Within r2SCAN meta-GGA, LiYSeS (space group R3m) is found to have a highest phonon frequency of 337 cm-1, a highest longitudinal phonon frequency at gamma of 336 cm-1, a mean phonon frequency of 171 cm-1, a Debye temperature of the mean phonon frequency of 329 K, a widest phonon gap of 0 cm-1 and a zero point energy of 31.9 meV/atom.
LiFeAs (space group P4/nmm) was studied in r2SCAN meta-GGA, where its vibrational free energy (50 K) equals 39 meV/atom, its vibrational free energy (100 K) equals 36 meV/atom, its vibrational free energy (200 K) equals 22 meV/atom, its vibrational free energy (298 K) equals -3 meV/atom, its vibrational free energy (600 K) equals -119 meV/atom and its vibrational free energy (1000 K) equals -333 meV/atom.